Computed values

crystal; symmetry; system; theory; result
Ti2NbN3; I4/mmm; (110) surface, 4.3 Å film; DFT (PBEsol); "mean distance to the closest neighbouring atom 2.081 Å; distance between the top and bottom atomic planes of the slab 2.402 Å; smallest interatomic separation 2.047 Å"
Hf3Zr2TiC3N3; P31m; -; DFT (PBEsol); "ρ 10.01 g/cm³; mean distance to the closest neighbouring atom 2.231 Å; a-axis lattice constant 5.459 Å; cell parameter along the c axis 5.423 Å; mean bond length at the Zr site for 6-fold coordination 2.283 Å; mean bond length at the Ti site for 6-fold coordination 2.237 Å"